Computed values

Formula, Symmetry, Functional, ΔH_f [eV per atom]
Ta2Ru, P4/mmm, PBEsol, -0.25